First-principles data

With DFT-r2SCAN, we obtain for H_i in the interfacial region of HfO2 on Si(001) (0.7 Å into the amorphous HfO2 from interface 1, the upper (001) face of Si against HfO2, bonded to 1 O at charge +1, bonded to 1 Hf + 1 Si at charge -1) (remark: one site in one model; one charge is only metastable; its rebonding leaves an atom further out short of a bond; its depth differs with its charge; the same calculation in HSE06 missed its lab check) an E(+1/0) − EV, with EV of Si of 2.19 eV.

Calculations on a Si vacancy with added H near the interface of SiO2 on Si(001) (model 2) (z = 2.7 Å into Si, with z = 0 at interface 1) with DFT-HSE06 (remark: one site in one model; this method missed its lab check) yield an E(0/-1) − EV, with EV of Si of 0.56 eV.

Calculations on V_O + F near the Si4O5N2/Si(001) interface (z = 0.6 Å into Si, with z = 0 at interface 2) with HISS (remark: one site in one model; the same calculation in HSE06 missed its lab check) yield an E(+1/0) − EV, with EV of Si of 0.65 eV and an E(0/-1) − EV, with EV of Si of 1.25 eV.

With DFT-HSE06, we obtain for an N vacancy near the interface of Si3N4 on Si(001) (0.3 Å into the amorphous Si3N4 from interface 1) (remark: one site in one model; one charge is only metastable; the defect moves or rebonds away from this site; the carrier is trapped on other atoms nearby; this method missed its lab check) an E(+1/0) − EV, with EV of Si of 3.95 eV.

Calculations on an O vacancy near the interface of a HfO2 and SiO2 bilayer on Si(001), HfO2 outermost (2.3 Å into a-SiO2 from interface 3, where SiO2 meets HfO2 (second interface), site with 2 bonds to Si) with TASK (remark: one site in one model; a metastable level in HSE06; includes a wider rearrangement of the stack; not converged with the cell's size; the same calculation in HSE06 missed its lab check) yield an E(+2/+1) − EV, with EV of Si of 0.22 eV.

Calculations on an O vacancy near the interface of Hf0.5Zr0.5O2/SiO2 on Si(001) (2.7 Å into the amorphous SiO2 from interface 2, the first interface of SiO2 with Hf0.5Zr0.5O2, at a site bonded to 2 Si) with DFT-r2SCAN (remark: one site in one model; one charge is only metastable; not converged with the cell's size; the same calculation in HSE06 missed its lab check) yield an E(+2/0) − EV, with EV of Si of -0.25 eV.